With HSE06+D3, we obtain for LuHTeSe (Pm) a mean distance from the Lu site to its first shell of neighbours of 3.007 Å.